When the recoil ejection of HfBr from the surface of (001) face of monoclinic HfO<sub>2</sub>, reconstructed while bare and then modified by replacing O with 2 Br at 0.9 per nm² (kick along the outward normal to the group HfBr as a whole with ligands that it shared with its neighbours, which has 5 Hf-O and 2 Br-Hf bonds to the surface and whose Hf lies 1.92 Å below the highest atom, 1.06 nm² cell at 0 K, one trajectory after a recoil of 20.49 eV, the departing fragment being the kicked atoms with any ligands that hung on them, less any that have broken away) is calculated with r²SCAN molecular dynamics, the inward force on the departing fragment at 115.91 fs is 4.38 eV/Å, the inward force on the departing fragment at 140.32 fs is -0.57 eV/Å, the inward force on the departing fragment at 167.04 fs is 2.06 eV/Å, the inward force on the departing fragment at 197.45 fs is 4.02 eV/Å, the inward force on the departing fragment at 236.13 fs is 2.01 eV/Å and the inward force on the departing fragment at 278.13 fs is 1.17 eV/Å.